transition-state theory on r²SCAN+rVV10 run on Cu(111) (clean surface), reaction Hf(NEtMe)4 → C12H31HfN4* + H* (by C-H scission; Hf(NEtMe)4 = tetrakis(ethylmethylamido)hafnium) at a full inhibitor layer of ethanol (bound by EtOH → C2H5O* + ½ H2; 4.7 per nm²), less one molecule per cell,, 1.48 nm² cell, gas at 10 Pa (remark: not checked against measurements; a product has no bond to the surface, and might desorb; with estimated vibrations) finished: log10 of the reverse rate constant in s⁻¹ at 250 °C = 11.4
transition-state theory on optB88-vdW//r²SCAN+rVV10 run on amorphous Al2O3 with 7.2 OH/nm², reaction [C2H5O]* + Mo(NtBu)2(NMe2)2 → NMe2* + [C2H5O]Mo(NtBu)2(NMe2) (Mo(NtBu)2(NMe2)2 = bis(tert-butylimido)bis(dimethylamido)molybdenum) at a full inhibitor layer of ethanol (bound by EtOH + OH* → C2H5O* + H2O; 5.4 per nm²), 1.11 nm² cell, gas at 10 Pa (remark: not checked against measurements; from a constrained structure, not a true saddle; in the adsorbed product the ligand only bridges to the surface; one patch of a glass that a learned potential made; the constraint may raise the top; the products lie above the transition state; the slab has a lower form; with estimated vibrations) finished: log10 of the reverse rate constant in s⁻¹ at 250 °C = 9.1
transition-state theory on optB88-vdW//r²SCAN+rVV10 run on Ru(0001) (clean surface), reaction Ru(tmm)(CO)3 → Ru(tmm)(CO)2* + CO* (Ru(tmm)(CO)3 = tricarbonyl(trimethylenemethane)ruthenium) at a full inhibitor layer of bis(dimethylamino)dimethylsilane (bound by SiMe2(NMe2)2 → SiC6H17N2* + ½ H2; 1.9 per nm²), less one molecule per cell,, 1.57 nm² cell, gas at 10 Pa (remark: not checked against measurements; from a constrained structure, not a true saddle; with estimated vibrations) finished: log10 of the reverse rate constant in s⁻¹ at 250 °C = 11.4, log10 of the one-way (forward) rate per site in s⁻¹ at 250 °C, with no reverse reaction = 4.2
transition-state theory on optB88-vdW//r²SCAN+rVV10 run on bare C54-TiSi2(001), reaction HfCp2Me2 → C12H15Hf* + H* (by C-H scission; HfCp2Me2 = bis(cyclopentadienyl)dimethylhafnium), 1.57 nm² cell, gas at 10 Pa (remark: r2SCAN+rVV10 missed its lab check on sticking probabilities; a lower, reacted state exists; its electronic state is in doubt; other bonds change too; the slab has a lower form) finished: log10 of the reverse rate constant in s⁻¹ at 250 °C = 12.3
transition-state theory on rev-vdW-DF2//r²SCAN+rVV10 run on a-Si3N4 slab terminated by NH2 (4.3 nm⁻²) and NH (4.3 nm⁻²), reaction N-H* + MoCl5 → N-MoCl4* + HCl, 1.16 nm² cell, gas at 10 Pa (remark: this method missed its lab check on sticking probabilities; its edge-sharing tetrahedra may be unusually reactive; one patch of a glass that a learned potential made; the adsorbed by-product has given its proton to another atom; the slab has a lower form) finished: log10 of the reverse rate constant in s⁻¹ at 250 °C = 11.2
transition-state theory on r²SCAN+rVV10 run on amorphous HfO2 with 6.7 OH/nm², reaction O-H* + HfCp(NMe2)3 → O-Hf(C5H5)(NMe2)2* + HNMe2 (HfCp(NMe2)3 = (cyclopentadienyl)tris(dimethylamido)hafnium), 1.19 nm² cell, gas at 10 Pa (remark: this method missed its lab check on sticking probabilities; a lower path may exist; one patch of a glass that a learned potential made) finished: log10 of the reverse rate constant in s⁻¹ at 250 °C = 8.1, decadic logarithm of the reaction probability per incident molecule at 250 °C = 0.0
transition-state theory on r²SCAN+rVV10 run on amorphous TiO2 with 4.1 OH/nm², reaction O-H* + Mo(NMe2)4 → O-Mo(NMe2)3* + HNMe2 (Mo(NMe2)4 = tetrakis(dimethylamido)molybdenum), 1.46 nm² cell, gas at 10 Pa (remark: this method missed its lab check on sticking probabilities; a lower path may exist; one patch of a glass that a learned potential made) finished: log10 of the reverse rate constant in s⁻¹ at 250 °C = 5.6, decadic logarithm of the reaction probability per incident molecule at 250 °C = 0.0
transition-state theory on optB88-vdW//r²SCAN+rVV10 run on W(110) (clean surface), reaction HfCp2Cl2 → Hf(C5H5)2Cl* + Cl* (HfCp2Cl2 = dichlorobis(cyclopentadienyl)hafnium) at a full inhibitor layer of acetic acid (bound by AcOH → C2H3O2* + ½ H2; 7.4 per nm²), less one molecule per cell,, 1.48 nm² cell, gas at 10 Pa (remark: not checked against measurements; a product has no bond to the surface, and might desorb; from a constrained structure, not a true saddle; the inhibitors move aside, over an unknown barrier; with estimated vibrations) finished: log10 of the reverse rate constant in s⁻¹ at 250 °C = 3.3
transition-state theory on optB88-vdW//r²SCAN+rVV10 run on bare TiN(100), reaction RuCp2 → C10H9Ru* + H* (by C-H scission, on the surface's metal atoms; RuCp2 = bis(cyclopentadienyl)ruthenium) at a full inhibitor layer of 3-hexyne (bound by hexyne → C6H9* + ½ H2; 2.8 per nm²), 1.78 nm² cell, gas at 10 Pa (remark: not checked against measurements; a higher saddle may lie on the way; an unconfirmed saddle; with estimated vibrations) finished: log10 of the reverse rate constant in s⁻¹ at 250 °C = 6.2, decadic logarithm of the reaction probability per incident molecule at 250 °C = -24.2
transition-state theory on HSE06-D3(BJ)//r²SCAN+rVV10 run on amorphous SiO2 with 4.1 OH per nm², reaction O-H* + HfCp(NMe2)3 → O-Hf(C5H5)(NMe2)2* + HNMe2 (HfCp(NMe2)3 = (cyclopentadienyl)tris(dimethylamido)hafnium) at a full inhibitor layer of (dimethylamino)trimethylsilane (bound by SiMe3(NMe2) + H* → SiC3H9* + C2H7N; 2.8 per nm²), 1.45 nm² cell, gas at 10 Pa (remark: not checked against measurements; a spectator ligand has slipped on or left its metal; from a constrained structure, not a true saddle; one patch of a glass that a learned potential made; the slab has a lower form; with estimated vibrations) finished: log10 of the reverse rate constant in s⁻¹ at 250 °C = 8.6
transition-state theory on optB88-vdW//r²SCAN+rVV10 run on amorphous Ta2O5 with 4.7 OH/nm², reaction O-H* + MoOCl4 → O-MoOCl3* + HCl, 1.27 nm² cell, gas at 10 Pa (remark: r2SCAN+rVV10 missed its lab check on sticking probabilities; a lower path may exist; a proton moves first, over the path's highest saddle; one patch of a glass that a learned potential made; other bonds change too; the slab has a lower form) finished: log10 of the reverse rate constant in s⁻¹ at 250 °C = 6.3, decadic logarithm of the reaction probability per incident molecule at 250 °C = 0.0
transition-state theory on r²SCAN+rVV10 run on Mo(110) (clean surface), reaction Hf(NMe2)4 → C8H23HfN4* + H* (by C-H scission; Hf(NMe2)4 = tetrakis(dimethylamido)hafnium) at a full inhibitor layer of butanethiol (bound by BuSH → C4H9S* + ½ H2; 5.9 per nm²), less one molecule per cell,, 1.54 nm² cell, gas at 10 Pa (remark: not checked against measurements; a higher saddle may lie on the way; a product has no bond to the surface, and might desorb; an unconfirmed saddle; with estimated vibrations) finished: log10 of the reverse rate constant in s⁻¹ at 250 °C = -4.5